We ran DFT-r2SCAN on LiMgPd2Al2 (P-3m1) and found that its main component V_zz of the EFG tensor at Li is 0.06 ×10²¹ V/m², its EFG asymmetry parameter η at the Li site is 0.00, its magnitude of the Li quadrupole coupling constant is 0.061 MHz, its maximum lithium nuclear quadrupole resonance (NQR) frequency is 0.030 MHz, its main component V_zz of the EFG tensor at Mg is 1.70 ×10²¹ V/m² and its EFG asymmetry parameter η at the Mg site is 0.00.
When CaNi2SiAs (I4mm) is calculated with DFT-r2SCAN, the main component V_zz of the EFG tensor at Ca is -0.54 ×10²¹ V/m², the EFG asymmetry parameter η at the Ca site is 0.00, the magnitude of the Ca quadrupole coupling constant is 0.537 MHz, the maximum calcium nuclear quadrupole resonance (NQR) frequency is 0.115 MHz, the main component V_zz of the EFG tensor at Ni is -1.07 ×10²¹ V/m² and the EFG asymmetry parameter η at the Ni site is 0.41.